Simulation summary

Formula & Case & Method & Remark & Result \\
\hline
amorphous oxide of In and Zn in the atomic ratio 1:1 & O atom (of a hydroxyl; neighbours Zn at 2.02 Å (which has 4 O), In at 2.21 Å (6 O), Zn at 2.27 Å (5 O); H at 0.990 Å; 0.99 Å from the defect) at interstitial H (charge +1; as a hydroxyl; nearest metals Zn at 2.4 Å, In at 2.5 Å, Zn at 2.6 Å, In at 2.6 Å and In at 2.7 Å), spectral broadening 1 eV, measured ZnO peak used as the energy calibration standard & LAK with a full core hole on r2SCAN geometries & such values missed their lab check; a learned potential made the glass & E_onset (O K-edge, σ = 0.25 Mb) 533.30 eV; O K-edge XAS centroid (528–548 eV) 539.31 eV; oxygen K-edge absorption peak energy (1st of 2 peaks) 538.0 eV; energy position of oxygen K-edge XANES peak 2 of 2 540.5 eV \\
a-InGaZnO (In:Ga:Zn = 5:1:3) & O atom (neighbours Zn at 1.94 Å (which has 4 O), Zn at 1.98 Å (4 O), Zn at 2.01 Å (4 O), In at 2.28 Å (6 O)), defect-free melt-quenched model 2, after rearrangement to a lower-energy configuration, 1 eV broadening, energies calibrated against the measured peak of ZnO & r2SCAN with half a core hole & such values missed their lab check; a learned potential made the glass & E_onset (O K-edge, σ = 0.25 Mb) 531.68 eV; O K-edge XAS centroid (528–548 eV) 538.69 eV; oxygen K-edge absorption peak energy (1st of 3 peaks) 534.5 eV; energy position of oxygen K-edge XANES peak 2 of 3 536.7 eV; position of the 3rd of 3 oxygen K-edge X-ray absorption peaks 542.7 eV \\
amorphous In-Ga-Zn oxide (In:Ga:Zn = 4:1:1) & O atom (neighbours Zn at 1.94 Å (which has 5 O), In at 2.04 Å (6 O), In at 2.05 Å (5 O); 3.16 Å from the defect) at an O vacancy (charge 0; the missing O was bonded to 3 In and 1 Zn; nearest metals In at 1.9 Å, In at 2.0 Å, In at 2.4 Å, Zn at 2.7 Å and Ga at 3.6 Å), 1 eV broadening, energy scale calibrated to ZnO's measured peak & r2SCAN with half a core hole & such values missed their lab check; a learned potential made the glass; it may ionize in a larger cell & E_onset (O K-edge, σ = 0.25 Mb) 531.09 eV; O K-edge XAS centroid (528–548 eV) 538.80 eV; oxygen K-edge absorption peak energy (1st of 5 peaks) 533.4 eV; energy position of oxygen K-edge XANES peak 2 of 5 536.2 eV; position of the 3rd of 5 oxygen K-edge X-ray absorption peaks 539.1 eV; energy of the 4th of 5 peaks in the oxygen K-edge X-ray absorption spectrum 540.9 eV \\
a-InGaZnO (In:Ga:Zn = 2:2:1) & O atom (neighbours Zn at 1.89 Å (which has 4 O), In at 2.05 Å (6 O), In at 2.12 Å (6 O)), defect-free, melt-quenched sample 3, broadened by 1 eV, energy scale aligned to the experimental peak of ZnO & r2SCAN with half a core hole & such values missed their lab check; a learned potential made the glass & E_onset (O K-edge, σ = 0.25 Mb) 531.50 eV; O K-edge XAS centroid (528–548 eV) 538.74 eV; oxygen K-edge absorption peak energy (1st of 3 peaks) 533.1 eV; energy position of oxygen K-edge XANES peak 2 of 3 539.7 eV; position of the 3rd of 3 oxygen K-edge X-ray absorption peaks 543.0 eV \\
a-InGaZnO (In:Ga:Zn = 10:1:1) & O atom (neighbours In at 2.11 Å (which has 5 O), In at 2.19 Å (6 O), In at 2.24 Å (5 O), In at 2.33 Å (6 O)), defect-free, melt-quenched sample 1, broadened by 1 eV, energy scale aligned to the experimental peak of ZnO & r2SCAN with a full core hole & such values missed their lab check; a learned potential made the glass & E_onset (O K-edge, σ = 0.25 Mb) 531.40 eV; O K-edge XAS centroid (528–548 eV) 538.12 eV; oxygen K-edge absorption peak energy (1st of 2 peaks) 533.6 eV; energy position of oxygen K-edge XANES peak 2 of 2 538.2 eV \\
InGaZnO4 (amorphous, low density, 5.24 g/cm³) & hydroxyl's O at interstitial H (charge +1) & r2SCAN with half a core hole & such values missed their lab check; a learned potential made the glass; some sites aren't minima in HSE06; some sites include a lasting rearrangement of the glass & ⟨E_onset⟩ of O K-edge XAS over the 3 sites bound to 1 In and 1 Ga (σ = 0.25 Mb, 1 eV smearing, energy scale set by the measured ZnO peak) 533.63 eV; ⟨E_onset⟩ of O K-edge XAS over the 3 sites bound to 1 In and 2 Zn (σ = 0.25 Mb, 1 eV smearing, energy scale set by the measured ZnO peak) 533.78 eV; centroid of the O K-edge X-ray absorption spectrum between 528 and 548 eV, broadened by 1 eV, aligned to the experimental peak of ZnO and averaged over 16 sites 540.06 eV; minimum over 16 sites of the intensity-weighted mean energy of the O K-edge absorption in the 528–548 eV range, with 1 eV broadening and calibration to the measured ZnO peak 539.68 eV; highest of 16 site-resolved oxygen K-edge absorption centroids (taken from 528 to 548 eV, spectra broadened by 1 eV and calibrated to the experimental ZnO peak) 540.62 eV; O K-edge centroid scatter (1σ, 16 sites) 0.28 eV \\
a-InGaZnO (In:Ga:Zn = 4:2:3) & O atom (neighbours In at 2.08 Å (which has 5 O), In at 2.11 Å (6 O), In at 2.15 Å (5 O)), defect-free, melt-quenched sample 2, broadened by 1 eV, energy scale aligned to the experimental peak of ZnO & r2SCAN with half a core hole & such values missed their lab check; a learned potential made the glass & E_onset (O K-edge, σ = 0.25 Mb) 530.91 eV; O K-edge XAS centroid (528–548 eV) 538.49 eV; oxygen K-edge absorption peak energy (1st of 3 peaks) 532.6 eV; energy position of oxygen K-edge XANES peak 2 of 3 539.4 eV; position of the 3rd of 3 oxygen K-edge X-ray absorption peaks 544.7 eV \\
a-In2O3 & O atom (of a hydroxyl; neighbours In at 2.25 Å (which has 5 O), In at 2.30 Å (6 O), In at 2.35 Å (6 O); H at 0.996 Å; 1.0 Å from the defect) at interstitial H (charge +1; as a hydroxyl; nearest metals In at 2.6 Å, In at 2.6 Å, In at 2.9 Å, In at 3.0 Å and In at 3.2 Å), spectral broadening 1 eV, measured ZnO peak used as the energy calibration standard & r2SCAN with a full core hole & such values missed their lab check; a learned potential made the glass & E_onset (O K-edge, σ = 0.25 Mb) 533.18 eV; O K-edge XAS centroid (528–548 eV) 538.97 eV; oxygen K-edge absorption peak energy (1st of 3 peaks) 534.6 eV; energy position of oxygen K-edge XANES peak 2 of 3 537.6 eV; position of the 3rd of 3 oxygen K-edge X-ray absorption peaks 539.5 eV \\
amorphous In-Ga oxide (In:Ga = 1:1) & O atom (of a hydroxyl; neighbours Ga at 2.04 Å (which has 5 O), In at 2.09 Å (6 O); H at 0.982 Å; 0.98 Å from the defect) at interstitial H (charge +1; as a hydroxyl; nearest metals In at 2.7 Å, Ga at 2.7 Å, In at 2.7 Å, Ga at 2.8 Å and In at 2.9 Å), 1 eV broadening, energy scale calibrated to ZnO's measured peak & r2SCAN with a full core hole & such values missed their lab check; a learned potential made the glass; includes a lasting rearrangement of the glass & E_onset (O K-edge, σ = 0.25 Mb) 533.00 eV; O K-edge XAS centroid (528–548 eV) 539.70 eV; oxygen K-edge absorption peak energy (1st of 3 peaks) 533.9 eV; energy position of oxygen K-edge XANES peak 2 of 3 536.9 eV; position of the 3rd of 3 oxygen K-edge X-ray absorption peaks 538.9 eV \\
amorphous In-Ga-Zn oxide (In:Ga:Zn = 5:1:6) & O atom (neighbours Zn at 1.98 Å (which has 4 O), In at 2.03 Å (4 O), In at 2.31 Å (7 O), In at 2.35 Å (6 O)), defect-free, quenched sample 2, 1 eV broadening, energy scale calibrated to ZnO's measured peak & LAK with a full core hole on r2SCAN geometries & such values missed their lab check; a learned potential made the glass & E_onset (O K-edge, σ = 0.25 Mb) 530.58 eV; O K-edge XAS centroid (528–548 eV) 538.57 eV; oxygen K-edge absorption peak energy (1st of 3 peaks) 533.0 eV; energy position of oxygen K-edge XANES peak 2 of 3 538.2 eV; position of the 3rd of 3 oxygen K-edge X-ray absorption peaks 546.1 eV \\
amorphous oxide of In and Ga in the atomic ratio 3:1 & O atom (neighbours Ga at 1.82 Å (which has 4 O), In at 2.08 Å (5 O), In at 2.13 Å (5 O); 2.39 Å from the defect) at an O vacancy (charge +2; the missing O was bonded to 4 In; nearest metals In at 2.4 Å, In at 2.5 Å, In at 2.6 Å, In at 3.1 Å and In at 3.2 Å), spectral broadening 1 eV, measured ZnO peak used as the energy calibration standard & r2SCAN with half a core hole & such values missed their lab check; a learned potential made the glass; includes a lasting rearrangement of the glass & E_onset (O K-edge, σ = 0.25 Mb) 531.86 eV; O K-edge XAS centroid (528–548 eV) 538.78 eV; oxygen K-edge absorption peak energy (1st of 3 peaks) 535.3 eV; energy position of oxygen K-edge XANES peak 2 of 3 539.0 eV; position of the 3rd of 3 oxygen K-edge X-ray absorption peaks 543.1 eV \\
amorphous In-Ga-Zn oxide (In:Ga:Zn = 2:1:1) & O atom (neighbours Ga at 1.85 Å (which has 4 O), Zn at 1.87 Å (3 O), Zn at 2.00 Å (5 O)), defect-free, quenched sample 2, 1 eV broadening, energy scale calibrated to ZnO's measured peak & LAK with a full core hole on r2SCAN geometries & such values missed their lab check; a learned potential made the glass & E_onset (O K-edge, σ = 0.25 Mb) 531.58 eV; O K-edge XAS centroid (528–548 eV) 538.46 eV; oxygen K-edge absorption peak energy (1st of 4 peaks) 533.7 eV; energy position of oxygen K-edge XANES peak 2 of 4 535.2 eV; position of the 3rd of 4 oxygen K-edge X-ray absorption peaks 538.4 eV; energy of the 4th of 4 peaks in the oxygen K-edge X-ray absorption spectrum 541.9 eV \\
a-InGaZnO (In:Ga:Zn = 1:1:4) & O atom (neighbours Zn at 1.90 Å (which has 4 O), Zn at 1.95 Å (4 O), Zn at 2.03 Å (4 O), Zn at 2.07 Å (4 O)), defect-free, melt-quenched sample 2, broadened by 1 eV, energy scale aligned to the experimental peak of ZnO & r2SCAN with a full core hole & such values missed their lab check; a learned potential made the glass & E_onset (O K-edge, σ = 0.25 Mb) 532.11 eV; O K-edge XAS centroid (528–548 eV) 539.01 eV; oxygen K-edge absorption peak energy (1st of 3 peaks) 534.9 eV; energy position of oxygen K-edge XANES peak 2 of 3 537.0 eV; position of the 3rd of 3 oxygen K-edge X-ray absorption peaks 545.2 eV \\
a-InGaZnO (In:Ga:Zn = 3:1:2) & O atom (neighbours Ga at 1.87 Å (which has 4 O), Zn at 1.98 Å (4 O), Zn at 1.99 Å (4 O), In at 2.54 Å (4 O); 3.35 Å from the defect) at an O vacancy (charge 0; the missing O was bonded to 2 In and 1 Ga; nearest metals Ga at 1.5 Å, In at 1.8 Å, In at 2.5 Å, Ga at 3.4 Å and Zn at 3.5 Å), spectral broadening 1 eV, measured ZnO peak used as the energy calibration standard & r2SCAN with a full core hole & such values missed their lab check; a learned potential made the glass & E_onset (O K-edge, σ = 0.25 Mb) 531.85 eV; O K-edge XAS centroid (528–548 eV) 538.27 eV; oxygen K-edge absorption peak energy (1st of 2 peaks) 535.0 eV; energy position of oxygen K-edge XANES peak 2 of 2 544.7 eV \\
a-InGaZnO (In:Ga:Zn = 2:1:2) & O atom (neighbours Zn at 1.95 Å (which has 5 O), Zn at 2.10 Å (5 O), Zn at 2.11 Å (5 O), In at 2.22 Å (6 O)), defect-free, melt-quenched sample 3, broadened by 1 eV, energy scale aligned to the experimental peak of ZnO & LAK with a full core hole on r2SCAN geometries & such values missed their lab check; a learned potential made the glass & E_onset (O K-edge, σ = 0.25 Mb) 531.58 eV; O K-edge XAS centroid (528–548 eV) 538.39 eV; oxygen K-edge absorption peak energy (1st of 3 peaks) 533.7 eV; energy position of oxygen K-edge XANES peak 2 of 3 538.0 eV; position of the 3rd of 3 oxygen K-edge X-ray absorption peaks 543.7 eV \\
amorphous In-Ga-Zn oxide (In:Ga:Zn = 1:3:2) & O atom (neighbours Ga at 1.89 Å (which has 4 O), Zn at 1.97 Å (4 O), Ga at 2.01 Å (5 O), In at 2.23 Å (5 O); 3.13 Å from the defect) at an O vacancy (charge +2; the missing O was bonded to 2 In and 1 Zn; nearest metals In at 2.2 Å, In at 2.5 Å, Zn at 2.7 Å, Ga at 3.4 Å and Ga at 3.5 Å), 1 eV broadening, energy scale calibrated to ZnO's measured peak & LAK with a full core hole on r2SCAN geometries & such values missed their lab check; a learned potential made the glass; includes a lasting rearrangement of the glass & E_onset (O K-edge, σ = 0.25 Mb) 532.58 eV; O K-edge XAS centroid (528–548 eV) 538.62 eV; oxygen K-edge absorption peak energy (1st of 2 peaks) 535.3 eV; energy position of oxygen K-edge XANES peak 2 of 2 540.6 eV \\
a-Ga2O3 & O atom (neighbours Ga at 1.84 Å (which has 4 O), Ga at 1.95 Å (5 O), Ga at 1.99 Å (6 O)), defect-free, melt-quenched sample 1, broadened by 1 eV, energy scale aligned to the experimental peak of ZnO & LAK with a full core hole on r2SCAN geometries & such values missed their lab check; a learned potential made the glass & E_onset (O K-edge, σ = 0.25 Mb) 532.83 eV; O K-edge XAS centroid (528–548 eV) 538.89 eV; oxygen K-edge absorption peak energy (1st of 2 peaks) 534.3 eV; energy position of oxygen K-edge XANES peak 2 of 2 539.4 eV \\